Simulation summary

AcCoPuO6 (No. 5); r²SCAN+U; net magnetic moment: 0.00 μB/atom